Simulation summary

Q: What does DFT-PBEsol give for Ta2VAlN2 (space group P4/nmm) (remark: without LO-TO splitting)?
A: The highest-frequency Γ mode without LO–TO splitting is 533 cm⁻¹.

Q: What does DFT-r2SCAN give for ordered ZnS0.2Se0.8 (space group R3m) (biaxially strained by -1.2% in the (11-20) plane) (remark: without LO-TO splitting)?
A: The highest-frequency Γ mode without LO–TO splitting is 325 cm⁻¹.

Task: estimate the PET-OMAD-S (machine-learned potential) result for InAl3As2Sb2 (space group R3m) (-1.5% biaxial strain in the (0001) plane) (remark: without LO-TO splitting).
Answer: highest-frequency Γ mode without LO–TO splitting 352 cm⁻¹

Task: estimate the r2SCAN+rVV10 result for Sn2HfSiO6 (space group R3) (remark: without LO-TO splitting).
Answer: highest-frequency Γ mode without LO–TO splitting 717 cm⁻¹

Task: estimate the DFT-PBEsol result for ordered Mg2.5Cd0.5Zn2Sn (space group I4/mmm) (remark: without LO-TO splitting).
Answer: highest-frequency Γ mode without LO–TO splitting 243 cm⁻¹

Task: estimate the DFT-PBEsol result for MgSnSbBi (space group R3m) (remark: without LO-TO splitting).
Answer: highest-frequency Γ mode without LO–TO splitting 266 cm⁻¹

Task: estimate the MACE-MPA-0 (machine-learned potential) result for Cd4Zn3S6Se (space group R3m) (at 3 GPa) (remark: without LO-TO splitting).
Answer: highest-frequency Γ mode without LO–TO splitting 331 cm⁻¹

Task: estimate the optB88-vdW result for Cs2HfCl4Br2 (space group C2/m) (remark: without LO-TO splitting).
Answer: highest-frequency Γ mode without LO–TO splitting 302 cm⁻¹

Q: What does PET-MAD-S 1.6 (machine-learned potential) give for SnGeSi4 (space group P3m1) (+1.6% [0001] uniaxial strain, lateral dimensions fixed) (remark: without LO-TO splitting)?
A: The highest-frequency Γ mode without LO–TO splitting is 485 cm⁻¹.

Q: What does DFT-r2SCAN give for BaRh2Sn (space group R-3m) (+1.5% [0001] uniaxial strain) (remark: without LO-TO splitting)?
A: The highest-frequency Γ mode without LO–TO splitting is 212 cm⁻¹.

Q: What does BEEF-vdW give for Sc2SiS (space group R-3m) (remark: without LO-TO splitting)?
A: The highest-frequency Γ mode without LO–TO splitting is 369 cm⁻¹.

Q: What does DFT-PBEsol give for LaYCN2O2 (space group P3m1) (at a pressure of 15 GPa) (remark: without LO-TO splitting)?
A: The highest-frequency Γ mode without LO–TO splitting is 2184 cm⁻¹.